[TASK] Si DB with three O nearest neighbours near the Si(001)/SiO2 interface (model #4), z = 3.8 Å into amorphous SiO2, with z = 0 at interface 1 (remark: one site in one model; the same calculation in HSE06 missed its lab check): transition level above valence band of Si (+1/0) = 0.74 eV